According to dielectric-dependent r2SCAN hybrid on r2SCAN geometries, substitutional O on the C site at the Si core of the basal 30° Shockley partial dislocation in SiC in P63mc (4H polytype, Burgers vector 1/3⟨1-100⟩, line along ⟨11-20⟩, glide plane (0001), core structure: glide set, with its core atoms paired along the line, one defect per 12.3 Å of line) (remark: the same calculation in r2SCAN missed its lab check in Si) has an E_b to the dislocation (E_b > 0 attractive), E_F at midgap, q_core = +1, q_bulk = +2 of 0.64 eV.